Computed values

1. trigonal SbSe (P-3m1, No. 164), Cl_{Se} center (site 3 of 3), 1 in 24: mBEEF (remark: doubtful: it includes the strain energy of another functional's geometry) energy of substitution 0.01 eV
2. Al3PAs2 (Pm), Te substituting for P (site 1 of 2), 1 in 8: TM (remark: doubtful: it includes the strain energy of another functional's geometry) energy of substitution 1.22 eV
3. rhombohedral Sn2Te3 (R-3m, No. 166), Se_{Te} center (3-fold site), 1 in 21: DFT-LDA (remark: doubtful: it includes the strain energy of another functional's geometry) energy of substitution -0.26 eV
4. tetragonal FeNiGa2 (P4/mmm, No. 123), Al_{Ga} center, 1 in 16: HSE06 hybrid DFT (remark: doubtful: it includes the strain energy of another functional's geometry) energy of substitution -0.73 eV
5. trigonal Ta2NbB6 (P-31m, No. 162), Pb_{Ta} center, 1 in 6: HSE06 hybrid DFT energy of substitution 8.43 eV
6. cubic perovskite TlMnCl3 (Pm-3m), O substituting for Cl, 1 in 18: HSE06 hybrid DFT energy of substitution 1.32 eV
7. monoclinic Y3Ir2Pd (C2/m, No. 12), Ni_{Pd} center, 1 in 4: r2SCAN meta-GGA energy of substitution 1.21 eV
8. orthorhombic Cu3PSe4 (Pmn21, No. 31), Ga_{Cu} center (site 1 of 2), 1 in 12: r2SCAN meta-GGA energy of substitution 0.70 eV
9. Sb2STe2 (R-3m), As substituting for Sb, 1 in 14: DFT-LDA (remark: doubtful: it includes the strain energy of another functional's geometry) energy of substitution 0.44 eV
10. wolframite InTaO4 (P2/c), Pt substituting for Ta, 1 in 4: r2SCAN+rVV10 energy of substitution 10.25 eV
11. orthorhombic BeSiN2, Te_{Be} center, 1 in 8: MACE-MPA-0 (machine-learned potential) energy of substitution 9.56 eV
12. cubic Mn2Co21B6 (Fm-3m, No. 225), Cu_{Co} center (3-fold site), 1 in 21: r2SCAN+rVV10 (remark: doubtful: it includes the strain energy of another functional's geometry) energy of substitution 0.32 eV
13. Nb4AuSiC2 (P-6m2), N substituting for C, 1 in 8: GGA-PBEsol energy of substitution -0.96 eV
14. hexagonal CaRh6As4 (P-6m2, No. 187), Ge_{As} center (9-fold site), 1 in 12: GGA-PBEsol energy of substitution -0.35 eV
15. Sc4PAsSb2 (P2/m), Te substituting for As, 1 in 4: PET-MAD-S 1.6 (machine-learned potential) energy of substitution 0.32 eV
16. rhombohedral InGaZnO4 (R3m, No. 160), H_{Ga} center, 1 in 4: HSE06 hybrid DFT (remark: doubtful: it includes the strain energy of another functional's geometry) energy of substitution 7.32 eV
17. orthorhombic ordered BaIn2.5Al1.5 (C222, No. 21), Ga_{Al} center (5-fold site), 1 in 9: MACE-MPA-0 (machine-learned potential) energy of substitution -0.31 eV
18. LiAuP2 (Cc), Zn substituting for Au, 1 in 10: GGA-PBEsol energy of substitution 0.66 eV
19. rhombohedral AgInSe2 (R-3m, No. 166), Cu_{Ag} center, 1 in 7: HSE06 hybrid DFT (remark: doubtful: it includes the strain energy of another functional's geometry) energy of substitution 0.42 eV
20. hexagonal Co2Al5 (P63/mmc, No. 194), Ti_{Al} center (next to 6 Al and 6 Co), 1 in 20: GGA-PBEsol energy of substitution 0.22 eV
21. orthorhombic ordered In0.75Ga0.25As (Amm2, No. 38), Ge_{As} center (site 4 of 5), 1 in 16: r2SCAN+rVV10 (remark: doubtful: it includes the strain energy of another functional's geometry) energy of substitution 1.41 eV
22. cubic Si (Ia-3, No. 206), Bi_{Si} center, 1 in 64: r2SCAN meta-GGA energy of substitution 1.55 eV
23. trigonal HfSTe (P-3m1, No. 164), Bi_{Te} center, 1 in 8: r2SCAN+D3(BJ) (remark: doubtful) energy of substitution 1.68 eV
24. tetragonal In6GaBi (P4/mmm, No. 123), Hg_{In} center (next to 4 Ga and 8 In), 1 in 24: DFT-LDA (remark: doubtful: it includes the strain energy of another functional's geometry) energy of substitution -0.20 eV
25. hexagonal GeSb4Te7 (P-3m1), Pd substituting for Sb (site 2 of 2), 1 in 16: r2SCAN+rVV10 energy of substitution 0.32 eV
26. LaRu2In2B (P4/mmm), C substituting for B, 1 in 4: HSE06 hybrid DFT (remark: doubtful: it includes the strain energy of another functional's geometry) energy of substitution 1.10 eV
27. hexagonal BaFeO3, Re_{Fe} center (site 1 of 2), 1 in 6: r2SCAN+rVV10 (remark: doubtful: it includes the strain energy of another functional's geometry) energy of substitution -1.56 eV
28. orthorhombic ordered PbSnSe1.5Te0.5 (Pmmm, No. 47), Ga_{Sn} center, 1 in 8: MACE-MPA-0 (machine-learned potential) energy of substitution 0.24 eV
29. rhombohedral ordered Sn0.25Ge0.75 (R-3m, No. 166), Al_{Sn} center, 1 in 8: optB88-vdW (remark: doubtful: it includes the strain energy of another functional's geometry) energy of substitution -0.27 eV
30. Ge3SiC4 (Pm), Sn substituting for Si, 1 in 4: HSE06 hybrid DFT energy of substitution 0.96 eV
31. L12 Pd3Sn (Pm-3m, No. 221), Mo_{Sn} center, 1 in 8: GGA-PBEsol energy of substitution 2.28 eV
32. triclinic La6As2SbBi3 (P-1, No. 2), Te_{Bi} center (site 2 of 2), 1 in 9: DFT-LDA (remark: doubtful: it includes the strain energy of another functional's geometry) energy of substitution -1.56 eV